Computed values

HSE06 run on Ag3PuF8 (C2/m) finished: theoretical bandgap = 0.00 eV